Simulation summary

Q: What does HSE06//r2SCAN+rVV10 give for hydroxylated α-cristobalite SiO2(101) (4.9 single silanols/nm²) after adsorption of 0.6 HCl/nm² (1.63 nm² cell)?
A: The HOMO level of the slab relative to vacuum is -9.00 eV and the slab EC relative to the vacuum level is -1.35 eV.

Task: estimate the r2SCAN+rVV10 result for the reaction CH3* + H* → CH4(g) (recombinative desorption) at two neighbouring top atoms (Si-CH3 and Si-H) on otherwise saturated H/Si(111) surface (1.15 nm² cell) (remark: its k-points omit Γ, so the gap may be too wide).
Answer: top of the slab's occupied states referenced to vacuum before the step -4.85 eV and E_LUMO of the slab vs. vacuum (before the step) -3.58 eV